First-principles data

compound  space group  case  theory  remark  conduction band minimum below the vacuum level [eV]
Mg1 Pb1 S1 Se1  P-6m2, No. 187  (11-20) slab, 3.9 Å thick film  r2SCAN meta-GGA  -  3.17
K2 S4 Sr1 Zn2  C2/m, No. 12  (0 1 0) slab, 4.0 Å thick film  DFT (PBEsol)  -  2.04
Ge1 Sb1 Te3  R-3, No. 148  two-dimensional crystal, 2 layers thick  HISS  -  4.10
Pb7Se6Te  C2/m  (001) surface, 9.6 Å film  r2SCAN meta-GGA  -  3.40
Ge3Si  I-42d  (110) surface, 11.9 Å film, hydrogen-capped  r2SCAN meta-GGA  -  3.28
Sb2S3  P-1  sheet, 1 layer  DFT-LDA  -  3.56
Al2 Si2 Yb1  P-3m1, No. 164  (11-20) slab, 4.1 Å thick film  MS-PBEl  4f levels left out  3.70
Ba1 Ge1 Mg1  P2_13, No. 198  (1 1 0) slab, 15.3 Å thick film  DFT (PBEsol)  -  2.36
Ga2STe2  Imm2  (100) surface, 10.3 Å film  DFT (PBEsol)  -  4.10
Be1 Cd2 Se1 Te2  Imm2, No. 44  (1 0 0) slab, 8.4 Å thick film  HSEsol  -  3.53
Ca1 Ge1 Sr1  P4/nmm, No. 129  (1 0 0) slab, 17.1 Å thick film  HSE06 hybrid DFT  -  2.47
Pb1 Se1 Te1 Zn1  -  two-dimensional crystal  r2SCAN meta-GGA  doubtful  4.25